HISS+SOC gives HfRuSn (F$\bar{4}$3m, cubic) a calculated VBM–CBM gap of 0.00 eV.